ZnBi(010) surface (Pbca), film thickness 7.9 Å by r2SCAN+D3(BJ) → computed bandgap 0.3 eV
HgZn3Te2Se2 (Cm) by GLLB-SC → direction-averaged hole mass m_h (harmonic mean) 0.202 m_e
CdZn4S5 (R3m) by DFT-PBEsol → ΔH_f -0.8 eV per atom
In6SbAs2P3(10-10) surface (P31m), film thickness 19.5 Å by r2SCAN+D3(BJ) → ionization potential 5.0 eV